(0001) surface of β-Si₃N₄ with NH₂ and NH coverages of 6.0 and 6.0 nm⁻², surface N atom (bonded to 3 Si, and to Ru of the adsorbate; 1.1 Å below the adsorbate-free surface's top heavy atom) beside the adsorbed product of the step N-H* + Ru(EtCp)2 → N-Ru(EtCp)* + EtCpH, areal coverage of 0.67 per square nanometer
functional: r2SCAN ΔSCF on r2SCAN+rVV10 geometries
remark: its lab check passed, but had no case like this; the product may have lower forms
EB(N 1s) (adsorbate-free surface E_vac = 0, calibrated to one experimental line): 400.92 eV
nitrogen 1s core-electron binding energy shift (ΔCEBE) from the same level in the substrate: 0.50 eV
N 1s CLS in the initial-state approximation, relative to the substrate peak: 0.64 eV
screening component of the substrate-referenced nitrogen 1s binding-energy shift: -0.14 eV

α-cristobalite SiO2(101) with 4.9 single silanols per nm², N atom (in C12H33N4Ti; bonded to H, 2 C and Ti) of reacted Ti(NEtMe)4 (turned into C12H33N4Ti (with H from the slab, on O)), coverage 0.61 per nm²
functional: r2SCAN ΔSCF on r2SCAN+rVV10 geometries
remark: its lab check passed, but had no case like this; other products may be lower
EB(N 1s) (adsorbate-free surface E_vac = 0, calibrated to one experimental line): 405.14 eV